Simulation summary

PBEsol gives double perovskite barium magnesium tungstate a VRH Poisson's ratio of 0.249, a longitudinal wave speed c<sub>L</sub> in a polycrystal of 5.789 km/s, an aggregate shear-wave velocity V<sub>S</sub> of 3.345 km/s and a Debye characteristic temperature from elastic data of 468.4 K.